Simulation summary

RbAgGeF$_{6}$ [P312] | r²SCAN | mean Bader charge on rubidium atoms 0.94 e | mean Bader charge on silver atoms 0.80 e | mean Bader charge on germanium atoms 2.79 e | mean Bader charge on fluorine atoms -0.76 e